Calculated properties

Cr incorporated on the Pd sublattice in CsCl-type InPd (1 in 16) was studied in MACE-MPA-0 (machine-learned potential), where its substitution energy equals 1.69 eV.

Within LDA, Ag incorporated on the Ni sublattice (14-fold site) in Sc-Ni-Al compound ScNi5Al4 (space group P4/mmm) (1 in 20) (remark: doubtful: it includes the strain energy of another functional's geometry) is found to have a substitution energy of 1.57 eV.

A substitutional Hf impurity in face-centered cubic gold (1 in 27) was studied in r²SCAN+SOC (remark: doubtful), where its substitution energy equals -1.57 eV.

Within r2SCAN, Sb incorporated on the As sublattice (site 1 of 3) in Mo4As3P (space group Pm) (1 in 12) is found to have a substitution energy of 1.25 eV.